At the r2SCAN on HSE06 geometries level, a P_N center in 2H-AlN (charge +1, spin 1/2, about C3v symmetry, nucleus: Al with 4 N at 1.88 to 1.90 Å, 3.63 Å from the atom with the most spin, mean of 6 alike) (remark: the isotropic part lacks core polarization) shows an a_iso(²⁷Al) of -2.20 MHz and a ²⁷Al anisotropic hyperfine constant b (A∥ = a + 2b) of 0.29 MHz. At the r2SCAN on HSE06 geometries level, an As_O center in corundum (Al2O3) (charge 0, spin 1/2, about C2 symmetry, nucleus: Al with 5 O at 1.78 to 2.18 Å, 2.28 Å from the atom with the most spin, mean of 2 alike) (remark: the isotropic part lacks core polarization) shows an a_iso(²⁷Al) of 67.7 MHz and a ²⁷Al anisotropic hyperfine constant b (A∥ = a + 2b) of 6.58 MHz.